* zinc-blende ZnS (space group F-43m), C on S's site: HSE06 emission FWHM at room temperature for hole capture in charge state -2 0.40 eV